Simulation summary

We ran harmonic transition-state theory on RPBE//rev-vdW-DF2 on the reaction TiCp(NH)* → Ti(Cp)* + NH* on N/Ti-terminated TiN(100) (remark: the saddle has no imaginary mode on a rigid slab) and found that its log10 of the forward rate coefficient in s⁻¹ at 200 °C is -10.4, its log10 of the forward rate coefficient in s⁻¹ at 300 °C is -6.3, its log10 of the forward rate coefficient in s⁻¹ at 400 °C is -3.4 and its log10(k_rev/s⁻¹) at 300 °C, per site at unit coverages is 8.9.
We ran harmonic transition-state theory on RPBE//rev-vdW-DF2 on the dissociation of adsorbed CH3CH2OH into adsorbed CH3CHOH and H on Rh(111) and found that its log10 of the forward rate coefficient in s⁻¹ at 200 °C is 6.8, its log10 of the forward rate coefficient in s⁻¹ at 300 °C is 7.9, its log10 of the forward rate coefficient in s⁻¹ at 400 °C is 8.7, its log10(k_rev/s⁻¹) at 300 °C, per site at unit coverages is 8.7 and its base-10 logarithm of the reactive sticking coefficient at 300 °C is -9.2.
We ran harmonic transition-state theory on r2SCAN+rVV10//rev-vdW-DF2 on AlH(CH3)2Cl(ads) + Ti(CH3)Cl2(ads) → Ti(CH3)2Cl2(ads) + AlH(CH3)Cl(ads) on Al-terminated γ-TiAl(110) (remark: the same calculation in rev-vdW-DF2 missed its lab check on barriers; a bond is so stretched that an adsorbate may be little more than its pieces; the energy of spin polarization is rev-vdW-DF2's; close to its periodic image, so may depend on the cell's size; a lower path, on which other bonds change too, may exist; the barrier may be far too high, as the path may not begin at the reactant's lowest pose; only an estimate, as no saddle converged; the slab's lower magnetic state isn't used) and found that its log10 of the site-normalized forward rate constant in s⁻¹ at unit coverages, 200 °C is 3.5, its log10 of the site-normalized forward rate constant in s⁻¹ at unit coverages, 300 °C is 5.2 and its log10 of the site-normalized forward rate constant in s⁻¹ at unit coverages, 400 °C is 6.3.
We ran harmonic transition-state theory on optB88-vdW//rev-vdW-DF2 on MoNF* → MoF* + N* on the Mo/N-terminated β-Mo2N(001) surface (remark: the same calculation in rev-vdW-DF2 missed its lab check on barriers; the surface itself rearranges) and found that its log10 of the forward rate coefficient in s⁻¹ at 200 °C is 3.3, its log10 of the forward rate coefficient in s⁻¹ at 300 °C is 5.0, its log10 of the forward rate coefficient in s⁻¹ at 400 °C is 6.2 and its log10(k_rev/s⁻¹) at 300 °C, per site at unit coverages is 6.5.
When the H-elimination step cyclo[C(CH2CH3)CH2CH2CH2CH]* → cyclo[C(CH2CH3)CH2CH2CHCH]* + H* on an Ru(10-15) slab is calculated with harmonic transition-state theory on optB88-vdW//rev-vdW-DF2 (remark: the same calculation in rev-vdW-DF2 missed its lab check on barriers), the log10 of the forward rate coefficient in s⁻¹ at 200 °C is 11.6, the log10 of the forward rate coefficient in s⁻¹ at 300 °C is 12.0, the log10 of the forward rate coefficient in s⁻¹ at 400 °C is 12.2, the log10(k_rev/s⁻¹) at 300 °C, per site at unit coverages is 6.8 and the base-10 logarithm of the reactive sticking coefficient at 300 °C is 0.0.
When the dissociation step *Al(CH3)Br2 → *AlBr2 + *CH3 on the (111) facet of Al3Sc terminated by both Al and Sc is calculated with harmonic transition-state theory on r2SCAN+rVV10//rev-vdW-DF2 (remark: the same calculation in rev-vdW-DF2 missed its lab check on barriers), the log10 of the forward rate coefficient in s⁻¹ at 200 °C is 3.1, the log10 of the forward rate coefficient in s⁻¹ at 300 °C is 4.6, the log10 of the forward rate coefficient in s⁻¹ at 400 °C is 5.7, the log10(k_rev/s⁻¹) at 300 °C, per site at unit coverages is 7.7 and the base-10 logarithm of the reactive sticking coefficient at 300 °C is 0.0.
When the reaction CH2N* → CH2* + N* on Si-terminated TiSi(210) (axes b < c < a) is calculated with harmonic transition-state theory on rev-vdW-DF2 (remark: this method missed its lab check on barriers), the log10 of the forward rate coefficient in s⁻¹ at 200 °C is -2.6, the log10 of the forward rate coefficient in s⁻¹ at 300 °C is 0.2, the log10 of the forward rate coefficient in s⁻¹ at 400 °C is 2.1 and the log10(k_rev/s⁻¹) at 300 °C, per site at unit coverages is -3.8.
We ran harmonic transition-state theory on r2SCAN+rVV10//rev-vdW-DF2 on the reaction MoO2(acac)* → MoO(acac)* + O* on Mo(110) (acac: acetylacetonate) (remark: the same calculation in rev-vdW-DF2 missed its lab check on barriers; the barrier may be too low, as DFT didn't follow the whole path) and found that its log10 of the forward rate coefficient in s⁻¹ at 200 °C is 9.6, its log10 of the forward rate coefficient in s⁻¹ at 300 °C is 10.2, its log10 of the forward rate coefficient in s⁻¹ at 400 °C is 10.7 and its log10(k_rev/s⁻¹) at 300 °C, per site at unit coverages is 1.6.